Ba₂PtSi(010) surface [Amm2, #38], film thickness 10.1 Å; r2SCAN+SOC (remark: doubtful: it includes the strain energy of another functional's geometry); surface energy: 0.64 J/m2
Cu₂VS₄, P at the S position in a sheet, 1 in every 16 substituted; r²SCAN; lattice constant a: 5.204 Å; thickness excluding van der Waals radii: 3.201 Å; mean dopant-site bond length (CN = 3): 2.324 Å; ΔA_atom/A_atom: -7.103 %